First-principles data

Stillinger-Weber (force field) gives Hg4CdSeTe4 [No. 160] (+4.5% biaxial strain in (11-20), no Poisson relaxation) a wavenumber of the lowest-lying optical phonon at the Brillouin zone centre (negative if imaginary) of 23.19 cm^-1. r²SCAN gives Si2Ge3 [No. 12] a wavenumber of the lowest-lying optical phonon at the Brillouin zone centre (negative if imaginary) of 82.19 cm^-1, a κ_l,avg (300 K) of 43.55 W/m·K and an average κ_L at 300 K (isotopically pure) of 48.75 W/m·K. r²SCAN predicts that C40 TiSi2 has a wavenumber of the lowest-lying optical phonon at the Brillouin zone centre (negative if imaginary) of 147.9 cm^-1. PET-MAD-S 1.6 (machine-learned potential) predicts that Li4PbSb2 (lithium lead antimonide) [No. 166] has a wavenumber of the lowest-lying optical phonon at the Brillouin zone centre (negative if imaginary) of 51.78 cm^-1. PBEsol predicts that beta-Ga2Se3 (biaxially strained by +3% in the (010) plane) has a wavenumber of the lowest-lying optical phonon at the Brillouin zone centre (negative if imaginary) of 50.13 cm^-1. r²SCAN gives CdMg3TeS3 [No. 160] ([11-20] axis strained uniaxially by +1%) a wavenumber of the lowest-lying optical phonon at the Brillouin zone centre (negative if imaginary) of 64.63 cm^-1, a mean high-frequency relative permittivity of 4.550 and a static refractive index n(0) averaged over directions of 2.133. r²SCAN gives AlB2P2As [No. 44] (at 7.5 GPa) a wavenumber of the lowest-lying optical phonon at the Brillouin zone centre (negative if imaginary) of 115.8 cm^-1. PBEsol gives the Ti-Au-In compound TiAuIn2 [No. 123] ([001] axis strained uniaxially by -2.4%) a wavenumber of the lowest-lying optical phonon at the Brillouin zone centre (negative if imaginary) of 58.82 cm^-1. PBEsol gives orthorhombic AgCNS (biaxially strained by -2% in the (001) plane) a wavenumber of the lowest-lying optical phonon at the Brillouin zone centre (negative if imaginary) of 17.17 cm^-1, a mean high-frequency relative permittivity of 4.184 and a static refractive index n(0) averaged over directions of 2.046. rVV10 predicts that SnTi4GeAs2Te4 [No. 121] (at 1.5 GPa) has a wavenumber of the lowest-lying optical phonon at the Brillouin zone centre (negative if imaginary) of 66.29 cm^-1. PET-OMat-S (machine-learned potential) gives Y4ZnSi3 (yttrium zinc silicide) [No. 123] a wavenumber of the lowest-lying optical phonon at the Brillouin zone centre (negative if imaginary) of 69.62 cm^-1. PET-OMat-S (machine-learned potential) predicts that La2CdCuSi2 (lanthanum cadmium copper silicide) [No. 187] has a wavenumber of the lowest-lying optical phonon at the Brillouin zone centre (negative if imaginary) of 62.10 cm^-1. PET-MAD-S 1.6 (machine-learned potential) gives InAlCd4Sr2Si2 [No. 5] (fixed Sr2Zn4AlInSi2 cell) a wavenumber of the lowest-lying optical phonon at the Brillouin zone centre (negative if imaginary) of 61.56 cm^-1. PBEsol gives A15 SnMo3 (-3% biaxial strain in (001), no Poisson relaxation) a wavenumber of the lowest-lying optical phonon at the Brillouin zone centre (negative if imaginary) of 113.4 cm^-1. r²SCAN gives Ca2Mg2Au4AlGa [C222] (-4.5% biaxial strain in the (010) plane) a wavenumber of the lowest-lying optical phonon at the Brillouin zone centre (negative if imaginary) of 28.06 cm^-1. PET-MAD-S 1.6 (machine-learned potential) gives Mo2InC (molybdenum indium carbide) [No. 160] a wavenumber of the lowest-lying optical phonon at the Brillouin zone centre (negative if imaginary) of 84.02 cm^-1. HSE06 gives the Ag-Cd-Bi compound AgCdBi [No. 12] a wavenumber of the lowest-lying optical phonon at the Brillouin zone centre (negative if imaginary) of 28.12 cm^-1. PBEsol predicts that BaZrO3 [Cmmm] has a wavenumber of the lowest-lying optical phonon at the Brillouin zone centre (negative if imaginary) of 62.01 cm^-1. PBEsol predicts that ZnMoN2 (zinc molybdenum nitride) [No. 194] (biaxially strained by +1.5% in the (10-10) plane) has a wavenumber of the lowest-lying optical phonon at the Brillouin zone centre (negative if imaginary) of 46.24 cm^-1. PBEsol predicts that SrSiF6 [No. 148] (fixed CaSiF6 cell) has a wavenumber of the lowest-lying optical phonon at the Brillouin zone centre (negative if imaginary) of 86.23 cm^-1, a mean high-frequency relative permittivity of 1.964, a static refractive index n(0) averaged over directions of 1.401 and a signed birefringence (n_ε − n_ω) of -0.004. MACE-MPA-0 (machine-learned potential) gives the Eu-Ca-Zn compound EuCa2Zn2 [No. 65] a wavenumber of the lowest-lying optical phonon at the Brillouin zone centre (negative if imaginary) of 57.61 cm^-1. HSE06 predicts that V2IrC [R3m] has a wavenumber of the lowest-lying optical phonon at the Brillouin zone centre (negative if imaginary) of 133.3 cm^-1. MACE-MPA-0 (machine-learned potential) gives In2Ga3AsBi4 [No. 160] a wavenumber of the lowest-lying optical phonon at the Brillouin zone centre (negative if imaginary) of 19.35 cm^-1. r²SCAN predicts that SnNa2TeO6 [No. 146] ([0001] axis strained uniaxially by -2%) has a wavenumber of the lowest-lying optical phonon at the Brillouin zone centre (negative if imaginary) of 147.9 cm^-1, a mean high-frequency relative permittivity of 3.127, a static refractive index n(0) averaged over directions of 1.768 and a signed birefringence (n_ε − n_ω) of -0.199.